GaHBr2⁺ → H⁺ + GaBr2 in the gas phase by ωB97M-V//ωB97X-D3(BJ) (remark: not checked against measurements) → energy of dissociation at 0 K 6.49 eV
elemental silicon in Fd-3m, No. 227, interstitial magnesium atom at a 90° Shockley partial dislocation, Burgers vector 1/6⟨112⟩, line along ⟨110⟩, glide plane (111), core structure: glide set, with the double-period reconstruction, one defect per 15.4 Å of line by dielectric-dependent r2SCAN hybrid on r2SCAN geometries (remark: the same calculation in r2SCAN missed its lab check) → binding energy to the dislocation (positive = attractive) for a mid-gap Fermi level, charge state +1 at the core and +2 in the bulk 0.78 eV
amorphous phase of In-Ga-Zn-O with 1:3:2 cation stoichiometry, In atom (bonded to 6 O at 2.04 to 2.48 Å), quenched structure 1, no defects by LAK on r2SCAN geometries (remark: such values missed their lab check, which had only other elements; a learned potential made the glass) → ¹¹⁵In NMR quadrupolar coupling parameter C_Q 334 MHz
aqueous cleavage of the Si-O bond of Si(CH=CH2)(OH)2-OSiH3 (a cluster model of a low-k film or a silane's monolayer) by HF with H3O⁺, 3 extra explicit H2O, [preassociated etchant] = 1 M, associative mechanism by ωB97M-V/SMD//B3LYP-D4 (remark: this method missed its lab check) → ΔG‡ at 25 °C (maximum rise in G from the reactants or any prior minimum) 61.4 kJ mol⁻¹, base-10 logarithm of the per-bond Eyring rate in s⁻¹ at 25 °C and a pre-associated etchant concentration of 1 mol L⁻¹ 2.0
gas-phase reaction Hf(CH3O)(MeCp)2(CH3) + Si(NH2)4 → Hf(CH3O)(MeCp)2(NH2) + Si(CH3)(NH2)3, second reactant: a molecular model of an amino group; surface modeled: silicon nitride by transition-state theory with Eckart tunneling on r2SCAN-D4//ωB97X-D3(BJ) (remark: not checked against measurements; another of the model's groups binds in the highest saddle, which may lie too low; part of the path wasn't followed, so the barrier may be higher) → log10(k∞/cm³ molecule⁻¹ s⁻¹) at 100 °C -32.1, log10(k∞/cm³ molecule⁻¹ s⁻¹) at 200 °C -28.9, log10(k∞/cm³ molecule⁻¹ s⁻¹) at 300 °C -26.8, log10(k∞/cm³ molecule⁻¹ s⁻¹) at 400 °C -25.3
amorphous phase of In-Ga-Zn-O with 3:1:1 cation stoichiometry, O atom (bonded to 2 In and 1 Ga; 3.20 Å from the defect) at interstitial H (charge -1; as a hydroxyl; nearest metals In at 2.7 Å, In at 2.8 Å, In at 2.9 Å, Ga at 2.9 Å and Zn at 3.1 Å) by HSE06 on r2SCAN geometries (remark: such values missed their lab check; a learned potential made the glass; it may ionize in a larger cell; metals trap two of the electrons, and in HSE06 such forms are almost never as stable as charge +1; includes a lasting rearrangement of the glass) → C_Q(¹⁷O) 3.91 MHz
O-precovered Mo(110) (θ = 0.5 ML, threefold hollows, 2×1 structure), reaction Hf(NMe2)4 → HfC6H18N3* + C2H6N* (Hf(NMe2)4 = tetrakis(dimethylamido)hafnium), surface cell area 1.12 nm², p = 10 Pa by transition-state theory on rev-vdW-DF2//r2SCAN+rVV10 (remark: this method missed its lab check on sticking probabilities; no saddle was found; the adsorbed molecule has a nearly broken bond; the product can fall back, so it assumes a further step that takes 1 s) → common logarithm of the net per-site reaction rate in s⁻¹ at 150 °C, competition from other reactions ignored 4.1, common logarithm of the net per-site reaction rate in s⁻¹ at 250 °C, competition from other reactions ignored 4.1, common logarithm of the net per-site reaction rate in s⁻¹ at 350 °C, competition from other reactions ignored 2.1, common logarithm of the net per-site reaction rate in s⁻¹ at 450 °C, competition from other reactions ignored -1.0
α-aluminium oxide, vacancy-vacancy pair (Va_{O}–Va_{O}), charge -1, spin 1/2, about Ci symmetry, nucleus: Al with 5 O at 1.88 to 1.98 Å, 2.86 Å from the atom with the most spin, mean of 2 alike by PBEsol on HSE06 geometries → N↑ − N↓ in the atom's Voronoi cell 0.028 electrons